compound, space group, system, theory, remark, highest optical phonon frequency at Γ [cm^-1]
Cu4Sn, I4/m, under biaxial strain of +0.8% in the (001) plane, r²SCAN, without LO-TO splitting, 199
AlO4P, I-4, -, PET-OMAD-S (machine-learned potential), without LO-TO splitting, 1084